Computed values

r2SCAN+rVV10 gives β-BaCu4S3 a magnetic moment per atom of 0.00 μB per atom.

r²SCAN predicts that Zr2TiNb6Cu (#166) has a magnetic moment per atom of 0.00 μB per atom.

r2SCAN+rVV10 predicts that ordered CuGa0.5Al0.5Te2 (#121) has a magnetic moment per atom of 0.00 μB per atom.

r²SCAN gives LiPbBO3 (#2) a magnetic moment per atom of 0.00 μB per atom.

r²SCAN gives CaFe4Al8 (#139) a magnetic moment per atom of 0.61 μB per atom.

optB86b-vdW predicts that PdSeS (P21) has a magnetic moment per atom of 0.00 μB per atom.

r²SCAN gives YAu2Sn (#225) a magnetic moment per atom of 0.00 μB per atom.

r²SCAN gives tetragonal BiOBr (P4/nmm) a magnetic moment per atom of 0.00 μB per atom.